DFT-r2SCAN run on La₂RhGa (1 0 0) surface (space group No. 11), top layer Ga, then La finished: surface energy γ = 0.85 J m⁻²
DFT-r2SCAN run on MoSi (0 0 1) surface (space group No. 129), top layer Si, then Mo finished: surface energy γ = 2.27 J m⁻²
r2SCAN+rVV10 run on K₂NaInSb₂ (0 1 0) surface (space group No. 64), top layer K, then Sb finished: surface energy γ = 0.22 J m⁻²
DFT-r2SCAN run on MgTaN2 (space group I41/amd), (001) surface, ending in MgTaN2 over MgTaN2 finished: surface energy γ = 1.34 J m⁻²
DFT-r2SCAN run on Pb2ZrTiO6 (space group I4mm), (100) surface, ending in 2 O over Pb2ZrTiO2 finished: surface energy γ = 0.89 J m⁻²
DFT-r2SCAN run on AgMgF₃ (112̄0) surface (space group No. 167), top layer 2 F, then F finished: surface energy γ = 0.72 J m⁻²
DFT-r2SCAN run on CaAg₄Sb₂ (0001) surface (space group No. 166), top layer Ag, then Ag and Sb finished: surface energy γ = 0.65 J m⁻²
r2SCAN+rVV10 run on RbBa₄Sb₃O (1 0 0) surface (space group No. 140), top layer 2 Ba, then Sb finished: surface energy γ = 0.45 J m⁻²